Computed values

PBEsol run on trigonal In3PSb2 (space group P3m1), fixed In3AsSb2 cell finished: density of states within about 0.2 eV of the Fermi level = 0.060 states/eV per atom
PBEsol run on tetragonal TaTiCa2O6 (space group I4/m) finished: density of states within about 0.2 eV of the Fermi level = 0.242 states/eV per atom
PBE run on Ga3AlN2As2 (space group P3m1), at 7.5 GPa finished: density of states within about 0.2 eV of the Fermi level = 0.136 states/eV per atom
PBEsol run on rock-salt NbN finished: density of states within about 0.2 eV of the Fermi level = 0.475 states/eV per atom, mean Fermi velocity = 8.610 10⁵ m/s
LDA run on Cu finished: density of states within about 0.2 eV of the Fermi level = 0.305 states/eV per atom, mean Fermi velocity = 10.86 10⁵ m/s
SCAN run on monoclinic W2VGe3Si3 (space group Cm), -1.5% equibiaxial strain in (001) finished: density of states within about 0.2 eV of the Fermi level = 0.308 states/eV per atom
PBEsol run on monoclinic VTa4TiC4 (space group C2/m), +1% equibiaxial strain in (001) finished: density of states within about 0.2 eV of the Fermi level = 0.265 states/eV per atom, energy relative to the unstrained cell = 4.055 meV/atom, mean in-plane stress, positive in tension = 5.462 GPa
LDA run on PtPb2 (space group P-3m1) finished: density of states within about 0.2 eV of the Fermi level = 0.460 states/eV per atom, mean Fermi velocity = 9.614 10⁵ m/s, shear modulus (Hill average) = 15.22 GPa, Young's modulus (Hill average) = 42.20 GPa, elastic constant C11 = 77.35 GPa, elastic constant C12 = 45.94 GPa
PBE run on tetragonal TeMoO6 (space group P4/mmm) (remark: doubtful) finished: density of states within about 0.2 eV of the Fermi level = 0.113 states/eV per atom
PBE run on hexagonal InTiScC (space group P-6m2), [0001]–[11-20] shear strain: +5.4% finished: density of states within about 0.2 eV of the Fermi level = 0.603 states/eV per atom, energy relative to the unstrained cell = 7.877 meV/atom, shear stress = 2.568 GPa
LDA run on rhombohedral AlMo (space group R-3m), fixed TiAl cell finished: density of states within about 0.2 eV of the Fermi level = 0.655 states/eV per atom, mean Fermi velocity = 5.875 10⁵ m/s
PBE run on orthorhombic Co2VTi (space group Pmm2), +2.4% equibiaxial strain in (001) finished: density of states within about 0.2 eV of the Fermi level = 1.467 states/eV per atom, mean Fermi velocity = 2.238 10⁵ m/s, energy relative to the unstrained cell = 11.20 meV/atom, mean in-plane stress, positive in tension = 5.389 GPa
PBEsol run on monoclinic FeNi3 (space group C2/m) finished: density of states within about 0.2 eV of the Fermi level = 1.179 states/eV per atom, mean Fermi velocity = 2.541 10⁵ m/s, spin polarisation near the Fermi level = -72.38 %, largest spin moment on one atom = 2.611 μB; vs expt.: Fe0.25Ni0.75 (Pm-3m): ordered moment 3.1 μB (single crystal, for Fe, 300 K, atomically ordered, neutron scattering)
LDA run on tetragonal SnCdSSe (space group P4/mmm) finished: density of states within about 0.2 eV of the Fermi level = 0.196 states/eV per atom, mean Fermi velocity = 7.364 10⁵ m/s
PBE+D3(BJ) run on trigonal SbNbBi2Cl2 (space group P3m1) finished: density of states within about 0.2 eV of the Fermi level = 0.559 states/eV per atom
PBE+D3(BJ) run on 1T-TiSe2 (space group P-3m1), at 2 GPa finished: density of states within about 0.2 eV of the Fermi level = 0.318 states/eV per atom, mean Fermi velocity = 4.465 10⁵ m/s
PBE run on monoclinic In2B3N3Sb2 (space group Cm), at 5 GPa finished: density of states within about 0.2 eV of the Fermi level = 0.233 states/eV per atom
PBE run on orthorhombic MoTi (space group Cmmm), -1% equibiaxial strain in (001) finished: density of states within about 0.2 eV of the Fermi level = 1.266 states/eV per atom, mean Fermi velocity = 4.283 10⁵ m/s, energy relative to the unstrained cell = 3.062 meV/atom, mean in-plane stress, positive in tension = -2.441 GPa
PBEsol run on monoclinic TiTaZr2Si4 (space group Pm), uniaxial strain ε = +1% along [100] finished: density of states within about 0.2 eV of the Fermi level = 0.426 states/eV per atom, energy relative to the unstrained cell = 1.387 meV/atom, uniaxial stress, positive in tension = 2.761 GPa
LDA run on α-MoB2 (space group P6/mmm), fixed TaB2 cell finished: density of states within about 0.2 eV of the Fermi level = 0.505 states/eV per atom, mean Fermi velocity = 6.370 10⁵ m/s
AM05 run on rhombohedral AgNi (space group R-3m) (remark: doubtful) finished: density of states within about 0.2 eV of the Fermi level = 1.112 states/eV per atom, spin polarisation near the Fermi level = -59.18 %
AM05 run on Ba2PbSnO6 (space group P4/mmm) (remark: doubtful) finished: density of states within about 0.2 eV of the Fermi level = 0.052 states/eV per atom
r²SCAN run on PtAgCuAl (space group Pmmm) finished: density of states within about 0.2 eV of the Fermi level = 0.356 states/eV per atom, mean Fermi velocity = 7.478 10⁵ m/s
LDA run on orthorhombic Al2MnVB2 (space group Amm2) finished: density of states within about 0.2 eV of the Fermi level = 0.400 states/eV per atom, spin polarisation near the Fermi level = 24.81 %, largest spin moment on one atom = 1.088 μB
PBEsol run on γ′-Co3Ta, +1.5% equibiaxial strain in (110) finished: density of states within about 0.2 eV of the Fermi level = 1.018 states/eV per atom, mean Fermi velocity = 2.476 10⁵ m/s, energy relative to the unstrained cell = 8.653 meV/atom, mean in-plane stress, positive in tension = 7.978 GPa
PBE+SOC run on trigonal PbNbCSn (space group P3m1), at 1 GPa finished: density of states within about 0.2 eV of the Fermi level = 0.659 states/eV per atom, mean Fermi velocity = 3.780 10⁵ m/s
WC run on AuCu3-type Ga3Lu finished: density of states within about 0.2 eV of the Fermi level = 0.379 states/eV per atom, mean Fermi velocity = 8.031 10⁵ m/s
PBE run on orthorhombic ordered In0.5Ga0.5As0.25Sb0.75 (space group Imm2), at 0.5 GPa finished: density of states within about 0.2 eV of the Fermi level = 0.503 states/eV per atom
r²SCAN run on Nb2AlC MAX phase (space group P63/mmc) finished: density of states within about 0.2 eV of the Fermi level = 0.370 states/eV per atom
WC run on cubic GaAg (space group Pm-3m) finished: density of states within about 0.2 eV of the Fermi level = 0.359 states/eV per atom, mean Fermi velocity = 11.59 10⁵ m/s
r²SCAN run on monoclinic Co2PdZrSi4 (space group Pm), at 8 GPa finished: density of states within about 0.2 eV of the Fermi level = 0.378 states/eV per atom
PBE run on Ta2WN3 (space group P-6) finished: density of states within about 0.2 eV of the Fermi level = 0.360 states/eV per atom